iPrOH adsorbed on fluorinated rutile TiO2(110), with 5.2 terminal F and 5.2 bridging F per nm², coverage 0.87 × 10¹⁴ cm⁻², molecular state; r2SCAN+rVV10 (remark: not checked against measurements; depends on the slab's thickness; the surface is metastable, as it has a lower form); adsorption energy, defined as E(adsorbate/surface) − E(surface) − E(free adsorbate) -0.74 eV
HfCl4 adsorbed on AlN(0001), with NH2 on three in four of the top Al atoms and NH3 on the rest, coverage 1.00 per nm², intact; r2SCAN+rVV10 (remark: not checked against measurements; the slab has an unscreened polarization field); adsorption energy, defined as E(adsorbate/surface) − E(surface) − E(free adsorbate) -1.65 eV
CHF3 adsorbed on Ge(100)-(2×1), with one Cl on each dimer atom, coverage 0.78 per nm², intact; r2SCAN+rVV10 (remark: not checked against measurements); adsorption energy, defined as E(adsorbate/surface) − E(surface) − E(free adsorbate) -0.20 eV
adsorbed MoF6 on a hydroxylated monoclinic HfO2(-111) slab with 2.3 terminal OH, 2.3 bridging OH and 2.3 H2O per square nanometre, coverage 0.76 × 10¹⁴ cm⁻², molecular state; HSE06-D3//r2SCAN+rVV10 (remark: not checked against measurements; a bond of the surface opens); adsorption energy, defined as E(adsorbate/surface) − E(surface) − E(free adsorbate) -2.37 eV
AlFI2(ads) on NiAl(110) with Al/Ni termination; rev-vdW-DF2 (remark: this method missed its lab check; a bond is so stretched that an adsorbate may be little more than its pieces; some starts fell apart, so it may be short-lived); energy of adsorption (negative = exothermic) -2.18 eV; E_form using solid Al and HF, HI and H2 gases as references -5.21 eV
XeF2 on an amorphous InGaZnO4 film surface with [OH] = 6.9 nm⁻², coverage 0.86 × 10¹⁴ cm⁻², molecular state; rev-vdW-DF2//r2SCAN+rVV10 (remark: not checked against measurements; one small patch, and a learned potential made the glass; the surface is metastable, as it has a lower form; at best metastable, as a reacted form is lower in r2SCAN+rVV10); adsorption energy, defined as E(adsorbate/surface) − E(surface) − E(free adsorbate) -0.66 eV
Al[N(CH3)2]3 adsorbate on Al3Sc(111) with mixed Al/Sc termination; r2SCAN+rVV10//rev-vdW-DF2 (remark: the same calculation in rev-vdW-DF2 missed its lab check); energy of adsorption (negative = exothermic) -2.13 eV; E_form using solid Al and CH4, NH3 and H2 gases as references 3.59 eV
HfCp2Me2 adsorbed on amorphous SiO2 with 2.1 OSiMe3 and 2.1 OH per nm², coverage 0.69 per nm², intact; ωB97M-V//r2SCAN+rVV10 (remark: not checked against measurements; one small patch, and a learned potential made the glass; the surface is metastable, as it has a lower form); adsorption energy, defined as E(adsorbate/surface) − E(surface) − E(free adsorbate) -0.96 eV
Ir(acac)(CO)2 adsorbed on Ir(111) precovered with 11.2 Al per nm², 1.61 nm² cell, acac: acetylacetonate; RPBE//rev-vdW-DF2 (remark: the same calculation in rev-vdW-DF2 missed its lab check on clean surfaces; the surface itself rearranges; a bond is so stretched that an adsorbate may be little more than its pieces; the layer rearranges into a higher form than its reference, and a lower one may exist; it may split as it lands; the search may have missed a lower arrangement of the layer); energy of adsorption (negative = exothermic) -1.91 eV
SiH3Cl/RuSi(110) (CsCl-type, Ru/Si-terminated); r2SCAN+rVV10//rev-vdW-DF2 (remark: the same calculation in rev-vdW-DF2 missed its lab check; some starts fell apart, so it may be short-lived); energy of adsorption (negative = exothermic) -1.90 eV; formation energy relative to SiH4(g), HCl(g) and H2(g) -2.69 eV
SiH4 adsorbed on hydroxylated wurtzite ZnO(0001), with 5.6 bridging OH per nm², coverage 0.92 per nm², intact; ωB97M-V//r2SCAN+rVV10 (remark: not checked against measurements; the slab has an unscreened polarization field; at best metastable, as a reacted form is lower in r2SCAN+rVV10; a bond of the surface opens); adsorption energy, defined as E(adsorbate/surface) − E(surface) − E(free adsorbate) -0.63 eV
SiMe3Cl adsorbed on bare β-Si3N4(0001), coverage 0.67 × 10¹⁴ cm⁻², molecular state; RPA+rSE@PBEsol//r2SCAN+rVV10 (remark: not checked against measurements; the surface is metastable, as it has a lower form; at best metastable, as a reacted form is lower in r2SCAN+rVV10); adsorption energy, defined as E(adsorbate/surface) − E(surface) − E(free adsorbate) -1.17 eV